Computed values

We ran r²SCAN+rVV10 on KSi3P2 (space group C2/m, monoclinic) and found that its ρ is 2.32 g/cc, its E_compound − E_competing phases is 5 meV/atom and its atomisation energy per atom is 4.09 eV per atom.
We ran r²SCAN on Al2Si2O7 (space group P-31m) and found that its theoretical VBM–CBM gap is 6.64 eV.
When Sr3SbBr3 (space group Pm-3m, cubic) is calculated with r²SCAN, the magnetization M is 0.00 μ_B/atom.
We ran r²SCAN0 on Sr8Ca7HgO16 (space group Fmmm, orthorhombic) and found that its magnetization M is 0.00 μ_B/atom.
We ran an optimally tuned hybrid (PBE-based) on CuGa2O2(PO4) (space group C2/c, monoclinic) and found that its short-range HFX fraction αSR (tuned) is 32.9 % and its ⟨r²⟩ − ⟨r⟩² of the Wannier function used for tuning is 0.61 Å².
When Nb4Ni14TlSb2 (space group I4/mmm, tetragonal) is calculated with r²SCAN, the E_form is -0.22 eV per atom.
When Ca3Pd3(BO3)4 (space group I-43d, cubic) is calculated with r²SCAN+rVV10, the bulk modulus K is 76 GPa.
When Sr2Mg3Se5 (space group P2/m, monoclinic) is calculated with r²SCAN+rVV10, the hydrogenic donor binding energy is 130.3 meV, the orbit radius of a donor electron in the hydrogenic model is 6.8 angstrom and the ε_static (point-charge screening) is 8.3.
We ran r²SCANh on Ag16AuTa15O48 (space group R-3, rhombohedral) and found that its E_form is -2.09 eV per atom.
We ran r²SCAN on Mn3PtB4 (space group Pmmm, orthorhombic) and found that its elastic shear modulus is 132 GPa and its elastic modulus (E) is 322 GPa.
We ran r²SCAN on Li4Ba3Cu2Ge2SiS12 (space group C2, monoclinic) and found that its ρ is 3.49 g/cc and its E_compound − E_competing phases is 7 meV/atom.
We ran r²SCANh on Mg12Zn3TcTe16 (space group I-43m) and found that its theoretical VBM–CBM gap is 2.53 eV.